Computed values

With PBEsol, we obtain for Ta4BC [P4/mbm, no. 127] a wavenumber of the lowest-lying optical phonon at the Brillouin zone centre (negative if imaginary) of 31.79 cm-1.
Calculations on lithium zinc phosphide (Li4ZnP2) [R-3m, no. 166] with MACE-MPA-0 (machine-learned potential) yield a wavenumber of the lowest-lying optical phonon at the Brillouin zone centre (negative if imaginary) of 57.84 cm-1.
With PET-OMat-S (machine-learned potential), we obtain for intermetallic Ir3Ni [P4/mmm, no. 123] a wavenumber of the lowest-lying optical phonon at the Brillouin zone centre (negative if imaginary) of 99.68 cm-1.
Calculations on PbGa2Te4 [Cccm] with PET-OMat-S (machine-learned potential) yield a wavenumber of the lowest-lying optical phonon at the Brillouin zone centre (negative if imaginary) of -25.41 cm-1.
Calculations on K3Na6SbAs2O12 [I222, no. 23] with SevenNet-0 (machine-learned potential) yield a wavenumber of the lowest-lying optical phonon at the Brillouin zone centre (negative if imaginary) of 22.63 cm-1.
With PET-OMat-S (machine-learned potential), we obtain for magnesium molybdenum selenide (MgMo5Se8) [F-43m, no. 216] a wavenumber of the lowest-lying optical phonon at the Brillouin zone centre (negative if imaginary) of 64.87 cm-1.
Calculations on ZnGa2GeO6 [R3, no. 146] with SevenNet-l3i5+D3(BJ) (machine-learned potential) yield a wavenumber of the lowest-lying optical phonon at the Brillouin zone centre (negative if imaginary) of 122.1 cm-1.
Calculations on Pd2CuSn [P4/mmm] (at 4 GPa) with SevenNet-l3i5 (machine-learned potential) yield a wavenumber of the lowest-lying optical phonon at the Brillouin zone centre (negative if imaginary) of 83.05 cm-1.
Calculations on niobium tantalum carbide (Nb2TaC2) [C2/c, no. 15] with PBEsol yield a wavenumber of the lowest-lying optical phonon at the Brillouin zone centre (negative if imaginary) of 146.3 cm-1.
With PBEsol, we obtain for Ag2HgBr2I2 [P1] a wavenumber of the lowest-lying optical phonon at the Brillouin zone centre (negative if imaginary) of 25.26 cm-1.
Calculations on Ti3Ta3Si4 [Amm2] with PET-OMat-S (machine-learned potential) yield a wavenumber of the lowest-lying optical phonon at the Brillouin zone centre (negative if imaginary) of 98.92 cm-1.
Calculations on CaMoF6 [Fm-3m] with PET-OMat-S (machine-learned potential) yield a wavenumber of the lowest-lying optical phonon at the Brillouin zone centre (negative if imaginary) of 34.72 cm-1.